Simulation summary

NH2 adsorbed on Si-terminated CoSi2(111)
functional: rev-vdW-DF2
smallest bond length between N of the adsorbate and Si of the surface: 1.79 Å
smallest bond length between N of the adsorbate and Co of the surface: 2.08 Å
length of the N–H bond in the adsorbed state: 1.02 Å

NH₂ adsorbate on the silicon-terminated (111) face of TiSi₂ in the C54 structure
functional: rev-vdW-DF2
smallest bond length between N of the adsorbate and Si of the surface: 1.80 Å
smallest bond length between N of the adsorbate and Ti of the surface: 2.29 Å
length of the N–H bond in the adsorbed state: 1.02 Å

surface-bound SiF₃N(CH₃)₂ on silicon-terminated tetragonal MoSi₂(112)
functional: rev-vdW-DF2
smallest bond length between N of the adsorbate and Si of the surface: 2.14 Å
length of the C–N bond in the adsorbed state: 1.50 Å
length of the N–Si bond in the adsorbed state: 1.77 Å
largest Si-F bond length inside the adsorbate: 1.59 Å

CH₃N adsorbate on a Ni/Si-terminated NiSi(010) slab (bulk axes b < a < c)
functional: rev-vdW-DF2
smallest bond length between N of the adsorbate and Si of the surface: 1.82 Å
smallest bond length between N of the adsorbate and Ni of the surface: 2.24 Å
length of the C–H bond in the adsorbed state: 1.10 Å
length of the C–N bond in the adsorbed state: 1.48 Å